1. VTl2F4 in I4/mmm, (001) in-plane biaxial strain of +1.6%: PBEsol volume 16.9 Å³/atom